orthorhombic Ge$_3$Mo$_2$Si$_5$V$_2$ [Amm2, no. 38]
functional: HSE03
mean density of states in a window of roughly ±0.4 eV centred on E$_F$: 0.310 states/eV per atom

MgCu2SbS4 [I-42m], neutral Sb-on-Mg antisite, 32-atom cell
functional: v2-sregTM
mean density of states in a window of roughly ±0.4 eV centred on E$_F$: 0.325 states/eV per atom

tetragonal Mn$_2$NiRh$_9$ [P4/mmm, no. 123]
functional: r2SCAN
remark: doubtful
mean density of states in a window of roughly ±0.4 eV centred on E$_F$: 1.180 states/eV per atom
spin polarisation in the vicinity of the Fermi level: 37.43 %
maximum local spin moment: 3.809 Bohr magnetons

rhombohedral Fe$_3$Ga$_2$ [R$\bar{3}$m, no. 166], mercury incorporated on the gallium sublattice ($\mathrm{Hg_{Ga}}$), 1 in 14
functional: PBEsol
mean density of states in a window of roughly ±0.4 eV centred on E$_F$: 0.707 states/eV per atom
spin polarisation in the vicinity of the Fermi level: -28.56 %
total spin moment per cell: 43.63 Bohr magnetons
maximum local spin moment: 2.316 Bohr magnetons

tetragonal AgNbPd$_{14}$ [P4/mmm, no. 123], neutral palladium-site vacancy ($\mathrm{V_{Pd}}$) (site 3 of 5), 32-atom cell
functional: PBEsol
mean density of states in a window of roughly ±0.4 eV centred on E$_F$: 1.110 states/eV per atom

rhombohedral FeO$_6$Sn$_2$Zn [R3, no. 146], neutral iron-site vacancy ($\mathrm{V_{Fe}}$), 40-atom cell
functional: WC
mean density of states in a window of roughly ±0.4 eV centred on E$_F$: 0.253 states/eV per atom
spin polarisation in the vicinity of the Fermi level: -98.38 %
total spin moment per cell: 14.03 Bohr magnetons
maximum local spin moment: 3.899 Bohr magnetons

tetragonal MgPdPt$_4$Sb [P4/mmm, no. 123], neutral antisite antimony on the platinum sublattice ($\mathrm{Sb_{Pt}}$), 28-atom cell
functional: PBEsol
mean density of states in a window of roughly ±0.4 eV centred on E$_F$: 0.340 states/eV per atom

triclinic Hf$_{11}$O$_3$W [P1, no. 1], close pair
functional: r2SCAN
remark: doubtful: the cells may differ in a second way, such as a distortion that only some of them made, so their differences needn't come from the stated change
mean density of states in a window of roughly ±0.4 eV centred on E$_F$: 0.593 states/eV per atom

hexagonal Cu$_2$TeY$_2$ [P$\bar{6}$m2, no. 187], cobalt incorporated on the copper sublattice ($\mathrm{Co_{Cu}}$) (site 2 of 2), 1 in 12
functional: r2SCAN
mean density of states in a window of roughly ±0.4 eV centred on E$_F$: 0.619 states/eV per atom

cubic Co$_7$Ge$_6$Ti$_4$ [Im$\bar{3}$m, no. 229], aluminum incorporated on the germanium sublattice ($\mathrm{Al_{Ge}}$), 1 in 12
functional: r2SCAN
mean density of states in a window of roughly ±0.4 eV centred on E$_F$: 0.669 states/eV per atom

ZrTiPd2 [P4/mmm]
functional: MS-PBEl
mean density of states in a window of roughly ±0.4 eV centred on E$_F$: 0.937 states/eV per atom

anti-ThCr2Si2-type BiLa$_2$O$_2$, nitrogen incorporated on the oxygen sublattice ($\mathrm{N_{O}}$), 1 in 10
functional: HSE06
mean density of states in a window of roughly ±0.4 eV centred on E$_F$: 0.146 states/eV per atom